Computed values

NbRu3 (space group P63/mmc) (on the lattice of VRu3) was studied in HSEsol+SOC, where its density of states within about 0.2 eV of the Fermi level equals 0.754 states/eV per atom. Mo4W5 (space group P-3m1) was studied in r²SCAN+rVV10+SOC, where its density of states within about 0.2 eV of the Fermi level equals 0.469 states/eV per atom. Pt3Al (space group Pm-3m) (-1.6% biaxial strain in the (110) plane) was studied in WC, where its density of states within about 0.2 eV of the Fermi level equals 0.647 states/eV per atom and its mean Fermi velocity equals 3.884 10⁵ m/s. Within vdW-DF2, La2IrNi (space group R3m) is found to have a density of states within about 0.2 eV of the Fermi level of 1.214 states/eV per atom. Within mBEEF, CoPt3 (space group C2/m) (+1.2% biaxial strain parallel to (001)) (remark: doubtful: the run may have ended in a false, metastable or unconverged electronic or spin state) is found to have a density of states within about 0.2 eV of the Fermi level of 1.045 states/eV per atom, a mean Fermi velocity of 3.651 10⁵ m/s, a spin polarisation near the Fermi level of -25.90 % and a largest spin moment on one atom of 2.216 μB. Experiment gives unstrained CoPt3 (Cu3Au type, Pm-3m) an ordered moment of 1.64 μB (for Co, atomically ordered). KSmSe2 (space group R-3m) was studied in PBEsol+U, where its density of states within about 0.2 eV of the Fermi level equals 1.214 states/eV per atom, its mean Fermi velocity equals 1.375 10⁵ m/s, its spin polarisation near the Fermi level equals 67.50 % and its largest spin moment on one atom equals 5.330 μB. Within PBEsol, Sc6Sn2C (space group Fm-3m) (in the unit cell of Sc6Sn2O) is found to have a density of states within about 0.2 eV of the Fermi level of 0.978 states/eV per atom. Mo6PtRh (space group Pm-3) was studied in LDA (remark: doubtful), where its density of states within about 0.2 eV of the Fermi level equals 1.102 states/eV per atom. Within BLYP, Ti3Ag2NiGaAl2 (space group Amm2) is found to have a density of states within about 0.2 eV of the Fermi level of 0.763 states/eV per atom. Al3BN2As2 (space group P3m1) was studied in r²SCAN, where its density of states within about 0.2 eV of the Fermi level equals 0.063 states/eV per atom. Within MS0, Au3GaAlSb5 (space group R3m) (on the lattice of In3GaAlSb5) is found to have a density of states within about 0.2 eV of the Fermi level of 0.588 states/eV per atom. CaLaCu (space group Cmcm) was studied in r²SCAN+rVV10, where its density of states within about 0.2 eV of the Fermi level equals 0.913 states/eV per atom. RuPb2 (space group I4/mcm) (under 6 GPa pressure) was studied in OFR2, where its density of states within about 0.2 eV of the Fermi level equals 0.798 states/eV per atom. HfTiRu2 (space group Fm-3m) was studied in rSCAN, where its density of states within about 0.2 eV of the Fermi level equals 0.193 states/eV per atom. PtCu2 (space group Fm-3m) was studied in r²SCAN+SOC, where its density of states within about 0.2 eV of the Fermi level equals 0.366 states/eV per atom. Within PBEsol, Al4N2PSb (space group Pm) (+0.5% [001] uniaxial strain) is found to have a density of states within about 0.2 eV of the Fermi level of 0.118 states/eV per atom, an energy relative to the unstrained cell of 0.160 meV/atom and a uniaxial stress, positive in tension of 0.590 GPa. Within r²SCAN, Mo3Zn (space group Pm-3n) (remark: doubtful: the average over energy may be far from the value at the Fermi level itself, and can even change the other way) is found to have a density of states within about 0.2 eV of the Fermi level of 0.610 states/eV per atom. Within SCAN, NiSnSb (space group R-3m) is found to have a density of states within about 0.2 eV of the Fermi level of 0.485 states/eV per atom. Within r²SCAN, HfMoP (space group P-62m) is found to have a density of states within about 0.2 eV of the Fermi level of 0.353 states/eV per atom. Ge2S2SeTe (space group P3m1) was studied in PBEsol, where its density of states within about 0.2 eV of the Fermi level equals 0.419 states/eV per atom. Within WC, HfZr3C4 (space group Pm-3m) (in the unit cell of HfNb3C4) is found to have a density of states within about 0.2 eV of the Fermi level of 0.136 states/eV per atom. Within HSE12s, CaSc2Ir3 (space group P4/mmm) is found to have a density of states within about 0.2 eV of the Fermi level of 0.381 states/eV per atom. Within HSE06, TiRu2AgAl2 (space group Cmmm) is found to have a density of states within about 0.2 eV of the Fermi level of 0.410 states/eV per atom. Within LDA, GaAl2P3 (space group Immm) is found to have a density of states within about 0.2 eV of the Fermi level of 0.433 states/eV per atom. Within r²SCAN+SOC, VMo2 (space group I4/mmm) is found to have a density of states within about 0.2 eV of the Fermi level of 0.482 states/eV per atom and a mean Fermi velocity of 7.057 10⁵ m/s. Mg2ScCu (space group P4mm) was studied in HSE06, where its density of states within about 0.2 eV of the Fermi level equals 0.384 states/eV per atom. Within TM, Al2BiSbTe4 (space group P2/m) (under 2 GPa pressure) is found to have a density of states within about 0.2 eV of the Fermi level of 0.425 states/eV per atom. Cu2SiSe3 (space group Imm2) was studied in MS1, where its density of states within about 0.2 eV of the Fermi level equals 0.065 states/eV per atom. CaAu2Sn2 (space group I4/mmm) was studied in HSE06, where its density of states within about 0.2 eV of the Fermi level equals 0.287 states/eV per atom. IrRu3 (space group P63/mmc) was studied in HSE06 (remark: doubtful), where its density of states within about 0.2 eV of the Fermi level equals 0.642 states/eV per atom. Within r²SCAN, CaLa2Te3 (space group P-3m1) is found to have a density of states within about 0.2 eV of the Fermi level of 0.453 states/eV per atom. Cd2Zn3Al (space group R-3m) (in the unit cell of Mg2Zn3Al) was studied in HSE06, where its density of states within about 0.2 eV of the Fermi level equals 0.304 states/eV per atom.